DFT results

Crystal, Space group, System, Theory, Remark, Formation energy from the elements [eV atom⁻¹]
Mn5Ru, "Amm2, orthorhombic", -, r²SCAN, "doubtful: a missing or small moment may come from starting with too little spin, or none", 0.45
Ca4Au2S, "P21/m, monoclinic", -, GGA-PBEsol, -, -0.83
NaBi2TaO6, "R3, rhombohedral", "R3 configuration, 46% heteroatomic pairs", HSE, -, -1.88
Sr2IrRhZn4, "Amm2, orthorhombic", -, PET-OMAD-S (machine-learned potential), -, -0.32